Relaxed structures from a DFT study of an As dangling bond (backed by two Ga) near the interface of Al2O3 on As-terminated GaAs(001)

They can include metastable forms and reference structures, such as a clean host or a free molecule. Learned potentials proposed many of the starting structures, and made any amorphous part.

A reaction's end (Al56As56Ga48H5O78, charge +1), relaxed in r2SCAN:
243
Lattice="11.3358 0 0 0 11.3358 0 -0.0883 -0.3394 31.3893" pbc="T T T"
As 9.625 3.442 0.059
As 3.639 3.504 0.274
As 1.131 6.511 0.283
As 7.543 7.286 0.32
As 0.876 0.385 0.388
H 0.064 5.455 0.521
As 10.333 10.004 0.561
As 4.861 10.133 0.74
As 6.57 0.568 0.927
Ga 8.58 5.259 1.405
Ga 11.166 2.499 1.635
Ga 2.71 5.249 1.703
Ga 5.385 2.656 1.761
Ga 0.044 8.045 1.822
Ga 5.9 8.156 1.883
Ga 2.763 10.996 1.891
Ga 8.582 10.918 2.088
As 7.079 3.948 3.013
As 4.243 6.716 3.06
As 9.845 6.654 3.13
As 1.323 3.827 3.166
As 4.131 1.142 3.292
As 9.943 1.137 3.306
As 1.448 9.462 3.258
As 7.149 9.514 3.459
Ga 5.657 5.303 4.503
Ga 8.416 2.547 4.584
Ga 11.276 5.272 4.568
Ga 2.872 8.046 4.625
Ga 0.01 10.945 4.639
Ga 2.717 2.517 4.689
Ga 8.553 8.017 4.721
Ga 5.61 11.013 4.668
As 7.057 1.092 6.037
As 4.234 3.923 6.004
As 9.86 3.9 6.04
As 1.4 6.657 6.014
As 4.22 9.535 6.046
As 1.38 1.028 6.089
As 7.035 6.655 6.055
As 9.948 9.515 6.061
Ga 5.626 2.498 7.436
Ga 11.272 2.453 7.449
Ga 5.649 8.127 7.446
Ga 8.49 10.959 7.42
Ga 2.818 5.287 7.458
Ga 8.459 5.277 7.483
Ga 0.023 8.097 7.454
Ga 2.811 10.946 7.483
As 9.881 1.028 8.877
As 4.239 1.057 8.865
As 1.385 3.854 8.862
As 7.041 3.869 8.895
As 4.226 6.721 8.875
As 9.903 6.705 8.868
As 1.403 9.513 8.894
As 7.078 9.544 8.853
Ga 2.804 2.448 10.288
Ga 8.459 2.44 10.283
Ga 5.649 5.321 10.288
Ga 11.304 5.269 10.275
Ga 2.815 8.11 10.312
Ga 8.484 8.118 10.276
Ga 11.299 10.926 10.28
Ga 5.68 10.986 10.26
As 1.392 0.994 11.689
As 7.084 1.035 11.741
As 4.224 3.91 11.686
As 9.851 3.876 11.694
As 1.384 6.667 11.713
As 7.089 6.703 11.734
As 9.871 9.522 11.722
As 4.27 9.56 11.663
Ga 11.258 2.412 13.03
Ga 5.681 2.541 13.075
Ga 11.261 8.055 13.1
Ga 5.679 8.175 13.084
Ga 2.86 10.937 13.094
Ga 2.807 5.274 13.151
Ga 8.473 5.27 13.193
Ga 8.49 10.938 13.177
As 4.261 1.139 14.442
As 1.435 9.425 14.433
As 1.322 3.786 14.453
As 4.252 6.802 14.511
As 9.909 1.054 14.553
As 9.923 6.644 14.634
As 7.017 9.552 14.62
As 7.047 3.859 14.652
Ga 0.19 11.012 15.763
Ga 2.686 2.341 15.88
Ga 5.612 11.114 15.926
Ga -0.01 5.096 16.035
Ga 5.596 5.384 15.956
Ga 2.726 8.017 16.023
Ga 8.446 8.086 15.976
Ga 8.536 2.445 16.082
As 3.592 4.391 17.071
As 10.163 9.468 17.091
H 11.206 8.373 17.203
As 3.684 10.135 17.164
As 1.843 0.56 17.387
As 7.067 0.985 17.508
As 10.124 3.571 17.511
As 1.815 6.108 17.469
As 7.057 6.675 17.529
H 6.05 2.098 17.744
H 3.956 4.07 18.497
Al 8.715 5.192 18.601
Al 10.09 9.852 19.456
Al 4.268 10.286 19.511
O 9.732 6.135 19.686
Al 6.397 7.429 19.742
O 10.935 8.336 20.004
O 5.095 8.757 20.033
O 8.469 10.215 19.957
O 5.351 0.312 20.093
O 8.184 4.355 20.163
O 2.277 7.572 20.231
O 2.609 10.364 20.197
Al 7.302 0.12 20.305
O 2.743 1.998 20.255
O 5.475 3.268 20.422
O 5.137 6.275 20.448
Al 1.235 9.104 20.418
O 0.105 10.672 20.381
Al 1.503 0.591 20.453
O 8.248 1.618 20.573
Al 4.457 1.8 20.596
O 0.272 1.969 20.613
O 0.351 4.63 20.598
Al 1.552 5.936 20.589
O 2.857 4.691 20.74
Al 3.962 7.583 20.728
Al 7.244 3.085 20.831
O 7.754 7.8 20.797
Al 1.538 3.289 20.938
Al 9.898 4.772 20.93
Al 9.611 7.437 20.922
Al 4.59 4.721 21.154
Al 9.994 1.675 21.292
Al 7.856 9.175 21.989
O 9.699 3.282 22.073
O 9.609 8.925 22.144
O 7.257 10.877 22.105
O 9.724 6.074 22.169
O 1.081 9.082 22.189
O 1.787 0.628 22.3
O 4.407 1.705 22.357
O 1.344 6.36 22.398
Al 10.946 10.128 22.422
O 10.16 0.404 22.486
O 3.777 7.718 22.462
O 7.011 2.919 22.605
O 1.5 3.447 22.864
O 4.842 4.554 22.86
O 4.194 10.259 22.93
Al 3.419 0.387 23.037
Al 2.064 7.881 23.006
O 6.666 8.5 23.217
Al 4.922 8.805 23.311
Al 8.577 3.071 23.429
Al 5.461 2.594 23.467
Al 1.363 1.815 23.584
Al 1.315 5.084 23.629
Al 7.531 0.221 23.748
Al 9.532 5.948 23.896
O 8.65 1.545 24.224
O 11.211 10.34 24.21
O 6.03 0.933 24.36
O 8.497 4.519 24.378
O 2.758 1.136 24.506
O 8.757 7.405 24.462
Al 10.06 0.416 24.562
O -0.022 1.807 24.616
Al 4.59 5.06 24.595
O 11.111 5.384 24.606
O 2.743 5.632 24.558
O 8.659 10.403 24.558
O 2.052 8.465 24.666
Al 6.714 7.66 24.877
O 4.951 3.321 24.952
O 6.284 5.929 25.047
O 4.911 8.235 24.975
Al 9.113 8.885 25.37
Al 0.781 9.502 25.408
Al 3.463 9.012 25.835
Al 7.508 4.894 25.858
O 4.262 10.597 25.939
Al 5.625 0.365 26.004
Al 2.87 0.544 26.193
O 7.569 8.514 26.29
O 10.728 8.746 26.304
Al -0.009 1.989 26.406
Al 10.831 5.114 26.435
Al 2.707 6.042 26.358
O 1.936 10.325 26.39
O 10.307 0.513 26.501
O 4.117 5.034 26.469
O 9.012 5.63 26.617
Al 4.723 3.388 26.732
O 4.471 1.514 26.84
O 1.719 1.862 26.822
O 7.005 0.057 26.931
O 10.621 3.476 26.938
O 6.551 3.834 26.967
O 1.116 5.626 26.96
O 3.151 7.677 26.976
Al 7.712 8.385 28.019
Al 11.118 8.676 28.127
Al 10.333 0.312 28.277
O 3.757 3.147 28.424
Al 8.851 5.645 28.403
O 7.426 6.716 28.499
Al 1.74 2.359 28.568
O 9.408 8.595 28.633
Al 6.949 0.13 28.651
O 11.203 1.778 28.705
Al 6.818 3.561 28.741
O 10.551 5.498 28.735
O 1.041 7.614 28.701
O 0.202 10.339 28.661
Al 4.451 1.389 28.754
Al 2.964 7.695 28.772
O 8.491 4.004 28.872
Al 1.044 5.733 28.914
O 5.146 -0.251 28.988
O 6.242 1.92 28.996
O 8.809 0.006 29.117
O 2.667 0.88 29.068
Al 10.548 3.541 29.096
O 1.075 3.888 29.148
O 2.91 5.888 29.084
O 7.11 9.528 29.242
O 4.851 7.777 29.29
O 5.662 4.845 29.4
O 2.952 9.42 29.377
Al 3.903 4.48 29.642
Al 1.759 10.735 29.563
Al 4.77 9.535 29.738
Al 6.108 6.552 29.751
Al 8.805 9.726 29.973
H 6.859 0.398 30.859

A reaction's end (Al56As56Ga48H5O78, charge +1), relaxed in HSE06:
243
Lattice="11.3358 0 0 0 11.3358 0 -0.0883 -0.3394 31.3893" pbc="T T T"
As 9.628 3.451 0.028
As 3.628 3.498 0.263
As 1.108 6.489 0.26
As 7.559 7.316 0.307
As 0.87 0.385 0.382
H 0.045 5.437 0.527
As 10.342 10.019 0.556
As 4.866 10.141 0.74
As 6.565 0.565 0.92
Ga 8.586 5.273 1.379
Ga 11.168 2.516 1.616
Ga 5.387 2.665 1.747
Ga 2.711 5.257 1.685
Ga 0.044 8.047 1.797
Ga 5.904 8.158 1.874
Ga 2.763 11.002 1.883
Ga 8.582 10.925 2.079
As 7.084 3.959 2.992
As 4.242 6.722 3.045
As 9.845 6.662 3.113
As 1.325 3.836 3.151
As 1.445 9.464 3.242
As 4.133 1.149 3.277
As 9.948 1.15 3.29
As 7.147 9.522 3.449
Ga 5.658 5.308 4.489
Ga 8.415 2.557 4.57
Ga 11.276 5.28 4.555
Ga 2.873 8.053 4.614
Ga 0.01 10.952 4.624
Ga 2.718 2.522 4.679
Ga 8.554 8.023 4.711
Ga 5.609 11.022 4.657
As 7.058 1.101 6.027
As 4.235 3.93 5.993
As 9.86 3.908 6.03
As 1.4 6.664 6.005
As 7.034 6.661 6.045
As 4.22 9.543 6.037
As 1.38 1.033 6.079
As 9.948 9.524 6.051
Ga 5.626 2.505 7.43
Ga 11.271 2.46 7.442
Ga 0.024 8.105 7.447
Ga 5.649 8.134 7.44
Ga 8.489 10.968 7.412
Ga 2.819 5.294 7.452
Ga 8.46 5.285 7.477
Ga 2.811 10.953 7.477
As 7.079 9.551 8.848
As 9.881 1.035 8.873
As 4.239 1.064 8.862
As 1.386 3.861 8.858
As 7.041 3.876 8.892
As 4.227 6.729 8.871
As 9.904 6.713 8.864
As 1.403 9.521 8.892
Ga 8.46 2.446 10.283
Ga 2.804 2.455 10.288
Ga 5.649 5.329 10.288
Ga 11.305 5.277 10.274
Ga 2.815 8.116 10.312
Ga 8.484 8.126 10.275
Ga 11.299 10.934 10.28
Ga 5.681 10.994 10.258
As 1.393 1.001 11.692
As 7.085 1.04 11.744
As 4.225 3.917 11.689
As 9.852 3.884 11.695
As 1.386 6.674 11.716
As 7.091 6.71 11.736
As 9.871 9.531 11.725
As 4.271 9.567 11.664
Ga 11.258 2.419 13.035
Ga 5.682 2.547 13.079
Ga 11.261 8.062 13.104
Ga 5.682 8.183 13.088
Ga 2.861 10.943 13.099
Ga 2.809 5.28 13.157
Ga 8.474 5.276 13.198
Ga 8.491 10.944 13.185
As 4.261 1.144 14.449
As 1.437 9.432 14.439
As 1.324 3.791 14.459
As 4.256 6.809 14.516
As 9.908 1.062 14.565
As 9.923 6.652 14.64
As 7.019 9.558 14.632
As 7.049 3.864 14.66
Ga 0.191 11.019 15.772
Ga 2.688 2.346 15.887
Ga 5.613 11.122 15.937
Ga -0.009 5.105 16.037
Ga 5.6 5.389 15.962
Ga 2.725 8.021 16.024
Ga 8.448 8.092 15.991
Ga 8.536 2.453 16.099
As 3.587 4.406 17.068
As 10.181 9.459 17.102
H 11.223 8.363 17.204
As 3.671 10.148 17.164
As 1.851 0.559 17.395
As 7.055 1.001 17.527
As 10.136 3.577 17.521
As 1.823 6.115 17.465
As 7.064 6.67 17.542
H 6.034 2.114 17.748
H 3.947 4.084 18.494
Al 8.721 5.187 18.613
Al 10.088 9.844 19.468
Al 4.257 10.279 19.513
O 9.727 6.131 19.707
Al 6.389 7.424 19.753
O 8.467 10.216 19.946
O 10.927 8.331 20.015
O 5.078 8.743 20.027
O 5.343 0.302 20.097
O 8.188 4.345 20.17
O 2.598 10.35 20.2
Al 7.305 0.116 20.302
O 2.741 1.99 20.267
O 2.265 7.554 20.252
O 5.475 3.259 20.43
Al 1.226 9.094 20.432
O 0.102 10.663 20.398
Al 1.502 0.582 20.466
O 5.13 6.268 20.463
O 8.252 1.611 20.58
Al 4.455 1.791 20.603
O 0.272 1.96 20.623
O 0.351 4.624 20.615
Al 1.553 5.923 20.63
Al 3.953 7.574 20.736
Al 7.248 3.076 20.833
O 2.855 4.68 20.758
O 7.745 7.803 20.806
Al 9.895 4.77 20.944
Al 9.603 7.433 20.937
Al 1.535 3.278 20.956
Al 4.589 4.709 21.164
Al 9.994 1.67 21.301
Al 7.851 9.17 22
O 9.695 3.276 22.076
O 9.601 8.924 22.145
O 7.261 10.871 22.103
O 9.723 6.069 22.185
O 1.073 9.07 22.199
O 1.79 0.624 22.308
O 4.409 1.698 22.362
O 1.344 6.351 22.424
Al 10.941 10.123 22.422
O 10.164 0.401 22.495
O 3.776 7.719 22.467
O 7.012 2.91 22.604
O 1.491 3.441 22.88
O 4.844 4.532 22.867
O 4.183 10.254 22.939
Al 3.421 0.386 23.044
Al 2.065 7.877 23.012
O 6.66 8.501 23.226
Al 4.918 8.806 23.32
Al 8.574 3.065 23.428
Al 5.461 2.598 23.462
Al 1.361 1.807 23.591
Al 7.535 0.22 23.744
Al 1.309 5.075 23.653
Al 9.531 5.938 23.915
O 8.653 1.541 24.222
O 11.204 10.329 24.212
O 6.035 0.926 24.357
O 8.486 4.511 24.375
O 2.757 1.136 24.509
O 8.757 7.402 24.464
Al 10.061 0.41 24.561
O -0.019 1.796 24.626
Al 4.591 5.048 24.6
O 11.106 5.373 24.629
O 2.748 5.619 24.564
O 8.66 10.401 24.556
O 2.052 8.46 24.67
Al 6.714 7.66 24.881
O 4.968 3.316 24.956
O 6.279 5.93 25.044
O 4.914 8.241 24.982
Al 9.116 8.884 25.364
Al 0.781 9.498 25.406
Al 7.497 4.888 25.85
Al 3.459 9.015 25.835
O 4.259 10.6 25.938
Al 5.623 0.365 26
Al 2.872 0.539 26.192
O 7.577 8.513 26.288
O 10.73 8.744 26.303
Al -0.006 1.975 26.415
Al 2.717 6.038 26.358
O 1.941 10.317 26.382
O 10.308 0.506 26.504
O 4.122 5.025 26.464
Al 10.83 5.111 26.473
O 8.998 5.612 26.604
Al 4.731 3.384 26.733
O 4.471 1.512 26.837
O 1.722 1.851 26.823
O 6.996 0.055 26.929
O 10.625 3.463 26.957
O 6.549 3.836 26.97
O 1.133 5.615 26.956
O 3.157 7.674 26.972
Al 7.722 8.387 28.015
Al 11.122 8.673 28.124
Al 10.337 0.302 28.276
O 3.77 3.145 28.418
Al 8.841 5.636 28.386
O 7.431 6.72 28.494
Al 6.948 0.123 28.644
Al 1.744 2.35 28.565
O 9.415 8.594 28.631
Al 4.458 1.388 28.747
O 11.215 1.763 28.699
Al 6.812 3.563 28.741
O 10.556 5.496 28.664
O 1.045 7.609 28.693
O 0.207 10.332 28.659
Al 2.966 7.694 28.767
O 8.481 4.009 28.873
Al 1.053 5.728 28.9
O 5.149 -0.252 28.991
O 6.242 1.919 28.99
O 8.811 0.003 29.111
O 2.674 0.879 29.067
Al 10.561 3.531 29.059
O 1.078 3.883 29.133
O 2.915 5.888 29.08
O 7.119 9.529 29.231
O 4.849 7.781 29.292
O 5.664 4.851 29.406
O 2.949 9.417 29.377
Al 3.907 4.479 29.636
Al 1.761 10.736 29.56
Al 6.112 6.561 29.747
Al 4.762 9.537 29.739
Al 8.807 9.725 29.967
H 6.853 0.397 30.854

A reaction's end (Al56As56Ga48H5O78, charge +1), relaxed in HSE06:
243
Lattice="11.3358 0 0 0 11.3358 0 -0.0883 -0.3394 31.3893" pbc="T T T"
As 9.628 3.458 0.028
As 3.631 3.506 0.264
As 1.108 6.497 0.257
As 7.561 7.324 0.305
As 0.869 0.39 0.381
H 0.044 5.444 0.521
As 10.341 10.025 0.555
As 4.864 10.15 0.745
As 6.564 0.573 0.921
Ga 8.588 5.281 1.381
Ga 11.169 2.523 1.613
Ga 2.711 5.265 1.682
Ga 5.387 2.673 1.75
Ga 0.042 8.057 1.795
Ga 5.904 8.167 1.872
Ga 2.759 11.012 1.887
Ga 8.582 10.933 2.077
As 7.083 3.969 2.994
As 4.24 6.731 3.041
As 1.324 3.845 3.148
As 9.844 6.673 3.114
As 1.44 9.475 3.245
As 4.132 1.159 3.28
As 9.946 1.159 3.286
As 7.147 9.53 3.446
Ga 5.654 5.319 4.489
Ga 8.416 2.565 4.568
Ga 11.275 5.288 4.552
Ga 2.872 8.063 4.612
Ga 0.004 10.966 4.625
Ga 2.715 2.536 4.679
Ga 8.551 8.035 4.712
Ga 5.61 11.029 4.656
As 7.06 1.107 6.023
As 4.229 3.945 5.997
As 9.859 3.918 6.028
As 1.398 6.675 5.999
As 7.028 6.674 6.043
As 4.218 9.553 6.035
As 1.374 1.049 6.078
As 9.936 9.543 6.054
Ga 5.626 2.511 7.418
Ga 11.269 2.476 7.446
Ga 0.02 8.119 7.431
Ga 5.643 8.144 7.444
Ga 8.481 10.983 7.432
Ga 2.811 5.312 7.458
Ga 8.454 5.295 7.47
Ga 2.809 10.968 7.469
As 9.899 6.732 8.844
As 4.239 1.079 8.851
As 9.882 1.057 8.887
As 1.377 3.882 8.867
As 7.038 3.88 8.878
As 4.218 6.746 8.881
As 1.397 9.533 8.873
As 7.059 9.563 8.864
Ga 2.817 2.475 10.278
Ga 8.454 2.474 10.294
Ga 5.639 5.318 10.273
Ga 11.287 5.309 10.271
Ga 2.799 8.146 10.312
Ga 8.482 8.13 10.268
Ga -0.025 10.944 10.273
Ga 5.653 11.007 10.275
As 1.422 1.012 11.673
As 7.072 1.057 11.738
As 4.224 3.927 11.702
As 9.831 3.941 11.707
As 1.375 6.699 11.715
As 7.089 6.687 11.707
As 9.872 9.543 11.705
As 4.215 9.604 11.695
Ga 11.291 2.461 12.956
Ga 5.652 8.149 13.006
Ga 5.682 2.55 13.099
Ga 11.249 8.083 13.099
Ga 2.795 5.304 13.154
Ga 2.842 11.003 13.188
Ga 8.49 10.957 13.157
Ga 8.432 5.298 13.26
As 1.347 3.772 14.432
As 9.939 1.12 14.458
As 4.304 1.183 14.545
As 4.274 6.809 14.495
As 1.325 9.504 14.495
As 7.007 9.492 14.514
As 7.01 3.852 14.724
As 9.892 6.734 14.674
Ga 11.206 5.033 15.907
Ga 2.82 8.193 15.908
Ga 0.078 11.1 15.857
Ga 5.74 11.054 15.901
Ga 2.783 2.51 15.987
Ga 5.45 5.303 16.032
Ga 8.4 8.167 16.048
Ga 8.572 2.397 16.066
As 1.883 6.102 16.985
As 9.469 10.156 17.14
As 3.708 10.216 17.152
As 7.602 0.464 17.446
As 1.851 0.611 17.398
As 3.618 4.395 17.437
As 10.132 3.569 17.511
As 7.035 6.651 17.529
H 5.57 1.998 17.654
H 5.352 2.663 17.928
H 1.416 6.377 18.395
Al 8.717 5.193 18.608
Al 10.019 9.876 19.471
Al 4.253 10.266 19.508
O 9.757 6.105 19.702
Al 6.39 7.391 19.749
O 10.883 8.356 19.904
O 5.061 8.726 20.013
O 5.354 0.305 20.067
O 8.203 4.332 20.167
O 2.224 7.477 20.246
O 8.413 10.122 20.167
O 2.58 10.306 20.177
O 2.744 1.975 20.281
Al 7.279 0.108 20.352
Al 1.494 0.568 20.447
O 5.496 3.249 20.443
Al 1.187 9.073 20.394
O 0.074 10.66 20.397
O 5.123 6.258 20.471
O 8.249 1.596 20.569
Al 4.462 1.793 20.598
O 0.271 1.956 20.628
O 0.371 4.623 20.642
Al 3.934 7.555 20.715
O 2.857 4.668 20.836
Al 1.566 5.892 20.827
O 7.75 7.741 20.801
Al 7.264 3.073 20.852
Al 9.902 4.756 20.946
Al 9.597 7.417 20.918
Al 1.546 3.256 20.973
Al 4.605 4.696 21.167
Al 9.994 1.658 21.306
Al 7.881 9.213 21.905
O 9.693 3.262 22.077
O 9.626 8.887 22.144
O 9.748 6.057 22.184
O 1.055 9.041 22.164
O 7.218 10.902 22.151
O 1.79 0.614 22.303
O 4.42 1.689 22.361
O 3.763 7.724 22.446
Al 10.938 10.112 22.421
O 10.153 0.388 22.497
O 1.336 6.36 22.534
O 7.024 2.899 22.617
O 1.486 3.434 22.91
O 4.867 4.521 22.875
O 4.173 10.244 22.918
Al 3.424 0.382 23.041
Al 2.074 7.911 23.029
O 6.684 8.508 23.18
Al 4.943 8.807 23.282
Al 8.583 3.054 23.444
Al 5.463 2.598 23.468
Al 1.358 1.789 23.597
Al 1.319 5.051 23.732
Al 7.532 0.217 23.78
Al 9.546 5.931 23.916
O 8.66 1.536 24.245
O 11.222 10.328 24.206
O 6.032 0.933 24.38
O 8.497 4.508 24.377
O 2.758 1.122 24.509
O 8.763 7.391 24.464
Al 10.064 0.4 24.573
O -0.019 1.787 24.634
Al 4.612 5.046 24.611
O 2.773 5.595 24.603
O 8.677 10.401 24.572
O 11.106 5.362 24.664
O 2.068 8.49 24.675
Al 6.742 7.659 24.837
O 4.933 8.241 24.947
O 4.962 3.31 24.964
O 6.293 5.929 25.034
Al 9.125 8.875 25.363
Al 0.79 9.515 25.421
Al 7.506 4.89 25.85
Al 3.489 9.003 25.822
O 4.261 10.594 25.94
Al 5.62 0.362 26.013
Al 2.872 0.539 26.199
O 7.58 8.509 26.275
O 10.74 8.743 26.302
Al -0.004 1.973 26.423
Al 2.748 6.021 26.395
O 1.936 10.334 26.407
O 10.317 0.499 26.514
O 4.164 5.03 26.492
Al 10.831 5.115 26.51
O 8.996 5.614 26.61
Al 4.744 3.377 26.741
O 4.47 1.506 26.847
O 1.726 1.862 26.825
O 6.998 0.047 26.934
O 10.623 3.457 26.973
O 6.565 3.827 26.969
O 1.153 5.601 26.966
O 3.177 7.675 26.971
Al 7.72 8.39 28.002
Al 11.125 8.671 28.124
Al 10.341 0.298 28.286
O 3.774 3.145 28.425
Al 8.84 5.645 28.389
O 7.429 6.726 28.493
Al 6.952 0.122 28.649
Al 1.748 2.353 28.57
O 10.562 5.506 28.64
O 9.415 8.591 28.625
O 11.222 1.758 28.708
Al 6.821 3.565 28.743
O 1.053 7.609 28.688
O 0.206 10.327 28.67
Al 4.46 1.389 28.756
Al 2.972 7.7 28.766
O 8.487 4.019 28.883
Al 1.061 5.729 28.904
O 5.152 -0.249 28.999
O 6.247 1.921 28.992
O 8.813 0 29.117
O 2.676 0.881 29.072
Al 10.561 3.526 29.058
O 1.077 3.884 29.14
O 2.924 5.89 29.073
O 7.119 9.527 29.227
O 4.849 7.784 29.298
O 5.673 4.853 29.408
O 2.952 9.42 29.382
Al 3.916 4.481 29.637
Al 1.762 10.738 29.561
Al 6.116 6.565 29.746
Al 4.764 9.539 29.745
Al 8.806 9.716 29.965
H 6.85 0.406 30.855
